Computed values

We ran a mean-field microkinetic model on rev-vdW-DF2 (worse than guessing on published processes) on thermal ALD of W on W(110) from W(C6H6)2, then O3 (doses: 10 Pa for 2 s then 100 Pa for 10 s, with 5 s purges) (remark: this model missed its lab check; the growth of metal is probably false, as such processes give oxides; the model has no sink for the precursor's carbon, so any that stays limits growth; saturation is unsure, as dense layers rebuild the surface; self-limited growth) and found that its net W gain per ALD cycle at a substrate temperature of 400 °C is 2.8 atoms/nm².